DFT results

Q: What does DFT (r2SCAN) give for Ag4In3Sn3 in P3m1?
A: The E_form is 0.04 eV atom⁻¹.